Calculated properties

When orthorhombic AlCoNiCu in Pmmm is calculated with LDA, the spin polarization near the Fermi level is -44.40 %.
We ran PBEsol on orthorhombic Gd$_4$SnPTe$_2$ in Imma (C2/m site ordering, fraction of unlike pairs = 62%) and found that its spin polarization near the Fermi level is -85.04 %, its Hill shear modulus is 37.66 GPa, its E$_{VRH}$ is 94.30 GPa, its Γ-point frequency of the computational cell's topmost phonon branch is 197.0 cm⁻¹, its maximum local spin moment is 6.955 μ_B and its total energy with respect to the P2/m configuration with 46% unlike-atom pairs is 64.12 meV atom⁻¹.
We ran r2SCAN on trigonal CuGeF$_6$ in P$\bar{3}$ (remark: doubtful) and found that its spin polarization near the Fermi level is -37.76 %, its maximum local spin moment is 1.011 μ_B and its ΔE vs. R$\bar{3}$ order is 191.7 meV atom⁻¹.
When rhombohedral NiO in R3m is calculated with r2SCAN, the spin polarization near the Fermi level is -99.81 % and the maximum local spin moment is 1.658 μ_B. As measured, NiO (Fm-3m) has an ordered moment of 1.8 μB (for Ni, neutron diffraction).
We ran PBEsol on Nd2MnO4 in I4/mmm and found that its spin polarization near the Fermi level is 78.56 %.
When tetragonal Rh$_5$Ni$_2$ in I4/mmm (external pressure of 8 GPa) is calculated with PBEsol (remark: doubtful), the spin polarization near the Fermi level is -10.80 %.
We ran vdW-DF-cx on BaVSSe2 in Amm2 (spins ferromagnetic) and found that its spin polarization near the Fermi level is 72.48 % and its maximum local spin moment is 0.920 μ_B.
We ran SCAN+rVV10 on cubic Cr$_3$Pd in Pm$\bar{3}$n (at the lattice parameters of V$_3$Pd) and found that its spin polarization near the Fermi level is -28.16 % and its maximum local spin moment is 1.161 μ_B.
We ran PBEsol on tetragonal Fe$_3$Ir$_4$ in I4/mmm and found that its spin polarization near the Fermi level is -7.99 % and its maximum local spin moment is 2.221 μ_B.
We ran PBEsol on rhombohedral Fe$_2$Te$_3$ in R$\bar{3}$ and found that its spin polarization near the Fermi level is -16.06 %, its maximum local spin moment is 2.074 μ_B, its MAE (positive for easy axis) is 0.028 meV atom⁻¹, its MCA energy density (+ easy axis, − easy plane) is 0.229 MJ/m³ and its μ$_{orb}$ of the most magnetic element is 0.072 μ_B.
When tetragonal FeCo$_2$Ga$_3$ in P4/mmm is calculated with r2SCAN, the spin polarization near the Fermi level is -8.64 % and the maximum local spin moment is 1.944 μ_B.
We ran PBEsol on monoclinic Mg$_2$ScMoO$_6$ in C2/m (remark: doubtful) and found that its spin polarization near the Fermi level is 86.64 % and its maximum local spin moment is 0.805 μ_B.
When cubic Sr$_3$MnO in Pm$\bar{3}$m is calculated with r2SCAN (remark: doubtful), the spin polarization near the Fermi level is 43.62 %.
We ran SOGGA on orthorhombic Nd$_2$Co$_2$Al in Immm (external pressure of 10 GPa) and found that its spin polarization near the Fermi level is 76.37 % and its maximum local spin moment is 2.924 μ_B.
When orthorhombic NbCo$_6$Ti$_5$ in Cmmm is calculated with mBEEF, the spin polarization near the Fermi level is 57.66 % and the maximum local spin moment is 1.461 μ_B.
We ran rVV10 on trigonal Nb$_2$Re$_2$STe$_7$ in P3m1 (remark: doubtful) and found that its spin polarization near the Fermi level is 1.16 %.
We ran r2SCAN on tetragonal Cr$_4$MgGa in P4/nmm (remark: not the ground state; doubtful) and found that its spin polarization near the Fermi level is -0.69 %, its maximum local spin moment is 2.965 μ_B, its Poisson's ratio (Hill) is 0.185, its polycrystalline longitudinal sound velocity is 6.021 km s⁻¹, its transverse elastic wave velocity in the polycrystal is 3.742 km s⁻¹ and its Debye characteristic temperature from elastic data is 510.4 K.
We ran PBEsol on VCd3 in Pm-3m (-1.5% uniaxial strain along [110]) (remark: not the ground state) and found that its spin polarization near the Fermi level is 28.35 %.
We ran rVV10 on VTiMoS6 in P3m1 (on the lattice of WTiMoS6) and found that its spin polarization near the Fermi level is -33.20 % and its maximum local spin moment is 0.829 μ_B.
We ran MVS on orthorhombic Cr$_3$Fe in Cmcm (biaxial ε$_∥$ = -1.6%, (001) plane) (remark: doubtful) and found that its spin polarization near the Fermi level is 30.87 % and its maximum local spin moment is 2.818 μ_B.
When rhombohedral Y$_3$TiCo$_8$ in R3m is calculated with r2SCAN (remark: doubtful), the spin polarization near the Fermi level is -49.02 % and the maximum local spin moment is 1.576 μ_B.
When orthorhombic CePdIn$_2$ in Cmcm is calculated with optPBE-vdW, the spin polarization near the Fermi level is 66.39 % and the maximum local spin moment is 0.721 μ_B.
When Au5Ni4 in C2/m (spins ferromagnetic) is calculated with LDA (remark: doubtful), the spin polarization near the Fermi level is -27.48 %.
We ran PBEsol on orthorhombic CaEuFe$_4$Si$_4$ in Cmmm (biaxial ε$_∥$ = -3%, (010) plane) and found that its spin polarization near the Fermi level is -1.51 %, its maximum local spin moment is 6.547 μ_B and its mean in-plane stress σ$_∥$ (positive = tensile) is -4.832 GPa.
We ran r2SCAN on monoclinic FeCo$_4$Ni$_8$ in C2/m (external pressure of 8 GPa) and found that its spin polarization near the Fermi level is -67.38 % and its maximum local spin moment is 2.975 μ_B.
We ran rev-vdW-DF2 on Mn2CoS2O4 in Cm (+0.8% uniaxial strain along [010]) (remark: doubtful) and found that its spin polarization near the Fermi level is 70.82 %.
We ran PBEsol on TiCuAgF8 in P3m1 (at 12 GPa) and found that its spin polarization near the Fermi level is -10.16 %.
We ran HSE06 on orthorhombic Ru$_3$CoAgAl$_4$ in Fmm2 and found that its spin polarization near the Fermi level is -7.33 % and its maximum local spin moment is 2.348 μ_B.
We ran r2SCAN on tetragonal Sc$_5$Fe$_4$Ga in P4/mmm and found that its spin polarization near the Fermi level is -50.46 % and its maximum local spin moment is 2.568 μ_B.
When tetragonal Gd$_3$S$_2$F$_4$ in I4/mmm (+3% uniaxial strain parallel to [001]) is calculated with PBEsol, the spin polarization near the Fermi level is -97.89 %, the maximum local spin moment is 6.777 μ_B, the E$_{strained}$ − E$_{unstrained}$ is 4.952 meV atom⁻¹ and the applied uniaxial stress (σ > 0 for tension) is 3.287 GPa.
We ran r2SCAN on tetragonal Mn$_3$Co$_4$ in I4mm and found that its spin polarization near the Fermi level is -39.22 % and its maximum local spin moment is 3.812 μ_B.
We ran r2SCAN on CaV2O4 in Pnma and found that its spin polarization near the Fermi level is 99.97 % and its maximum local spin moment is 1.902 μ_B. Experimentally, it has an ordered moment of 1 μB (orthorhombic, for V, 4.2 K).